Computed values

1. TiGeO3 (I4/m, No. 87), positive charge carriers (holes): r2SCAN+U + spin-orbit coupling peak τ-scaled power factor σS²/τ at 300 K under the constraint abs(S) ≥ 100 μV K⁻¹ 4.6 ×10¹⁰ W/(m K² s)
2. Cu2GaAlS4 (I-4), electrons: r2SCAN + spin-orbit coupling maximum power factor divided by relaxation time at 300 K 3.5 ×10¹⁰ W/(m K² s), maximum power factor divided by relaxation time at 600 K 13 ×10¹⁰ W/(m K² s), maximum power factor divided by relaxation time at 900 K 28 ×10¹⁰ W/(m K² s)